Calculated properties

crystal, space group, case, functional, result
Mn-Al compound Mn5Al8, I-43m, -, DFT-r2SCAN, density 4.41 g/cm³; energy above competing phases 11 meV/atom; cohesive energy 3.73 eV/atom; states at Fermi level 0.35 per eV per atom
CoFO2Sr, P-1, no spin, r2SCAN+U, density 5.18 g/cm³